Computed values

Compound & Space group & Case & Functional & Remark & Surface energy [J/m2] \\
\hline
Ag4SnSe5 & I4/m, no. 87 & (001)-oriented surface, t_film = 10.9 Å & HISS & doubtful: it includes the strain energy of another functional's geometry & 0.2 \\